DFT results

ZnPSe in Pmn2<sub>1</sub>, #31, same cell size and shape as CoPSe / r²SCAN / density of states within about 0.2 eV of the Fermi energy: 0.309 states/eV per atom / direction-averaged Drude plasma frequency: 5.940 eV / direction-averaged ρλ: 11.74 10⁻¹⁶ Ω m²
NbMoSSe3 in P3m1 / LDA / density of states within about 0.2 eV of the Fermi energy: 0.475 states/eV per atom
AlSn<sub>3</sub>Ca<sub>2</sub> in Cm, #8 / r2SCAN+SOC / density of states within about 0.2 eV of the Fermi energy: 0.458 states/eV per atom
PtTiS<sub>2</sub>Se<sub>2</sub> in P-3m1, #164 / revTPSS / density of states within about 0.2 eV of the Fermi energy: 0.323 states/eV per atom
AlCu in Cmcm / LDA / density of states within about 0.2 eV of the Fermi energy: 0.279 states/eV per atom / Fermi-surface average of v<sub>F</sub>: 9.793 10⁵ m/s
ordered Cd<sub>0.5</sub>Hg<sub>0.5</sub>Se in P4/mmm, #123 / BEEF-vdW / density of states within about 0.2 eV of the Fermi energy: 0.378 states/eV per atom / Fermi-surface average of v<sub>F</sub>: 4.977 10⁵ m/s
Ti<sub>5</sub>CN<sub>4</sub> in P-6m2, #187 / HSE / density of states within about 0.2 eV of the Fermi energy: 0.238 states/eV per atom / spin polarization near the Fermi level: 47.64 % / maximum atom-resolved spin moment: 0.664 Bohr magnetons
Tl<sub>2</sub>AsBi in I-42d, #122 / LDA / density of states within about 0.2 eV of the Fermi energy: 0.186 states/eV per atom
Ag<sub>8</sub>Re in I4/mmm, #139 / r²SCAN / density of states within about 0.2 eV of the Fermi energy: 0.436 states/eV per atom / spin polarization near the Fermi level: -43.74 % / maximum atom-resolved spin moment: 2.614 Bohr magnetons
TiRh2Li in P4/mmm / LDA / density of states within about 0.2 eV of the Fermi energy: 0.399 states/eV per atom / Fermi-surface average of v<sub>F</sub>: 5.771 10⁵ m/s
PbZnLa in P6<sub>3</sub>mc, #186 / WC / density of states within about 0.2 eV of the Fermi energy: 0.697 states/eV per atom
Rh<sub>3</sub>Ir in P-6m2, #187 / AM05 / density of states within about 0.2 eV of the Fermi energy: 1.468 states/eV per atom / Fermi-surface average of v<sub>F</sub>: 4.120 10⁵ m/s
MoZrSi in Fmmm, #69 / HSE / density of states within about 0.2 eV of the Fermi energy: 0.517 states/eV per atom
Al<sub>6</sub>Ga<sub>2</sub>Ni in P-62m, #189 / r2SCAN+SOC / density of states within about 0.2 eV of the Fermi energy: 0.203 states/eV per atom
SnNi<sub>3</sub> in I4/mmm, #139 / optB88-vdW / density of states within about 0.2 eV of the Fermi energy: 0.691 states/eV per atom / Fermi-surface average of v<sub>F</sub>: 3.795 10⁵ m/s
Cu<sub>3</sub>GeN in Pm-3m, #221 / MS2 / density of states within about 0.2 eV of the Fermi energy: 0.432 states/eV per atom
Mo<sub>2</sub>V<sub>4</sub>N<sub>3</sub> in C2, #5 / LDA / density of states within about 0.2 eV of the Fermi energy: 0.792 states/eV per atom
ordered Sn<sub>0.375</sub>Ge<sub>0.625</sub> in Cm, #8, ε<sub>biax</sub> = +2% in the (001) plane / N12 / density of states within about 0.2 eV of the Fermi energy: 0.067 states/eV per atom
Cu2Al3 in P-3m1 / HSE12s / density of states within about 0.2 eV of the Fermi energy: 0.200 states/eV per atom
In<sub>4</sub>AuPd in P4/mmm, #123 / HSE / density of states within about 0.2 eV of the Fermi energy: 0.296 states/eV per atom / G<sub>Hill</sub>: 33.28 GPa / E<sub>Hill</sub>: 87.40 GPa / C<sub>11</sub>: 124.2 GPa / C<sub>12</sub>: 53.13 GPa / C<sub>13</sub>: 58.64 GPa
Ca2CuO3 in Immm / r²SCAN / density of states within about 0.2 eV of the Fermi energy: 0.115 states/eV per atom
Sn<sub>2</sub>Ti<sub>3</sub>Zr<sub>3</sub>P in P-62m, #189 / r²SCAN / density of states within about 0.2 eV of the Fermi energy: 0.356 states/eV per atom
Pd (palladium) / r²SCAN / density of states within about 0.2 eV of the Fermi energy: 2.146 states/eV per atom / Fermi-surface average of v<sub>F</sub>: 2.938 10⁵ m/s / direction-averaged Drude plasma frequency: 7.285 eV / direction-averaged ρλ: 4.490 10⁻¹⁶ Ω m²; vs experiment: plasma energy 6.5 eV (crystalline, Drude fit)
VPd2Ag in P4/mmm / BLYP / density of states within about 0.2 eV of the Fermi energy: 0.946 states/eV per atom / Fermi-surface average of v<sub>F</sub>: 3.532 10⁵ m/s
AlV<sub>7</sub> in Cmmm, #65 / WC / density of states within about 0.2 eV of the Fermi energy: 1.250 states/eV per atom
FeTiBa<sub>2</sub>O<sub>6</sub> in Fm-3m, #225 / BEEF-vdW / density of states within about 0.2 eV of the Fermi energy: 0.189 states/eV per atom / spin polarization near the Fermi level: 75.96 % / maximum atom-resolved spin moment: 3.277 Bohr magnetons
Cu<sub>2</sub>PbSrO<sub>2</sub>Se<sub>2</sub> in P3m1, #156 / HSEsol+SOC / density of states within about 0.2 eV of the Fermi energy: 0.503 states/eV per atom
AgPt<sub>2</sub>Ir in Pmmm, #47, same cell size and shape as IrPt<sub>2</sub>Cu / HSE / density of states within about 0.2 eV of the Fermi energy: 0.703 states/eV per atom / Fermi-surface average of v<sub>F</sub>: 3.777 10⁵ m/s
Cd<sub>3</sub>Ni<sub>2</sub>Co in P4/mmm, #123, same cell size and shape as CoNi<sub>2</sub>Ga<sub>3</sub> / LAK / density of states within about 0.2 eV of the Fermi energy: 0.484 states/eV per atom
Zr2SiAsTe2 in P-4m2, +1.5% biaxial strain in the (001) plane / HSE06+D3(BJ) (remark: doubtful: it relaxed to a cell whose proportions differ from the given one's by over 8%) / density of states within about 0.2 eV of the Fermi energy: 0.226 states/eV per atom / strain energy E<sub>s</sub>: 3.260 meV atom⁻¹ / avg. in-plane stress (+ = tension): 1.485 GPa
Zr<sub>4</sub>N<sub>3</sub> in Cmmm, #65, same cell size and shape as Ti<sub>4</sub>N<sub>3</sub> / GGA-PBEsol / density of states within about 0.2 eV of the Fermi energy: 0.357 states/eV per atom
Sc<sub>4</sub>As<sub>3</sub>Te in Cmmm, #65 / r2SCAN+rVV10 / density of states within about 0.2 eV of the Fermi energy: 0.271 states/eV per atom